{"compound": "LaSbTeY", "space_group": "R3m, no. 160", "method": "r2SCAN", "resistivity from phonons at 300 K (in the basal plane) [μΩ cm]": 22.67, "resistivity from phonons at 300 K (along c) [μΩ cm]": 22.04, "electron-phonon coupling constant λ": 0.255, "electrons' mean free path at 300 K [nm]": 9.460}